We ran r2SCAN meta-GGA on the (110) face of tetragonal In3AuZr4 (#123) (4.4 Å thick) and found that its WF is 3.95 eV.
When the (110) face of cubic InZnY2 (#225) (12.8 Å thick) is calculated with WC, the WF is 3.69 eV.
When the (100) face of monoclinic Ag5Pd2La4 (#10) (14.8 Å thick) is calculated with DFT (PBEsol), the WF is 3.65 eV.
We ran HSE06 hybrid DFT on the (100) face of tetragonal Ni8Pt (#139) (3.7 Å thick) (remark: doubtful: the cells may be in different spin or electronic states, so their differences needn't come from the stated change) and found that its WF is 4.09 eV.
We ran HSE06 hybrid DFT on the (11-20) surface of PdNi (P3m1) (7.9 Å film) and found that its WF is 4.36 eV.
When the (100) surface of Co4PtNi8 (C2/m) (11.7 Å film) is calculated with HSE06 hybrid DFT, the WF is 4.06 eV.
When the (100) face of tetragonal Ti2ZrHfAs2 (#107) (5.6 Å thick) is calculated with HISS, the WF is 3.72 eV.
We ran DFT (PBEsol) on a thin film exposing the (10-10) face of Ga2Pd2ScLa (thickness of about 12 Å, with substitution of the outermost Ga by Al) and found that its WF is 4.38 eV.
When a thin film exposing the (10-10) face of Al3IrCa3Si2 (roughly 12 angstroms thick, using the ordered phase's crystallographic axes, outermost calcium atoms replaced by strontium) is calculated with v2-sregTM, the WF is 2.52 eV.
When the (100) face of tetragonal Ga2MgGeN4 (#121) (4.6 Å thick) is calculated with DFT (PBEsol), the WF is 5.71 eV.
We ran HSEsol on the (11-20) face of rhombohedral Cu4Ag2Ni (#160) (4.0 Å thick) and found that its WF is 4.35 eV.
We ran DFT (PBEsol) on the (101) face of tetragonal ZnRh5 (#123) (13.1 Å thick) and found that its WF is 4.73 eV.
When the (11-20) face of hexagonal ScSe (#194) (7.5 Å thick) is calculated with vdW-DF-cx, the WF is 3.36 eV.
When the (11-20) face of trigonal AlCo (#156) (8.0 Å thick) is calculated with DFT (PBEsol), the WF is 4.23 eV.
We ran BLYP on a two-dimensional structure of In2ZnS4 (remark: doubtful) and found that its WF is 6.28 eV.
When the (11-20) face of rhombohedral ordered AlP0.5As0.5 (#166) (5.4 Å thick) is calculated with r2SCAN+D4, the WF is 4.62 eV.
When a thin film exposing the (10-10) face of SnTi2 (thickness of about 8 Å, with substitution of the outermost Sn by Si) is calculated with DFT (PBEsol), the WF is 4.02 eV.
We ran HSE06 hybrid DFT on the (10-10) face of rhombohedral SnLiS2 (#166) (6.5 Å thick) and found that its WF is 4.60 eV.
We ran r2SCAN meta-GGA on the (101) face of tetragonal Al6Ag (#139) (8.6 Å thick) and found that its WF is 3.92 eV.
We ran DFT (PBEsol) on a (0001) film of Ta5Mo2 (about 13 Å thick ({111} on the underlying cubic axes), with V for the outermost Ta) and found that its WF is 3.81 eV.
We ran HSE06 hybrid DFT on the (001) face of orthorhombic Sn2Cu (#62) (5.9 Å thick) and found that its WF is 4.41 eV.
We ran DFT (PBEsol) on the (100) face of tetragonal OsK2CsO4 (#119) (12.8 Å thick) and found that its WF is 3.05 eV.
We ran DFT (PBEsol) on the (10-11) face of rhombohedral Pd3S2 (#155) (13.1 Å thick) and found that its WF is 4.89 eV.
When the (10-11) surface of AlB2-type YB2 (P6/mmm) (20.5 Å film) is calculated with DFT-LDA, the WF is 3.46 eV.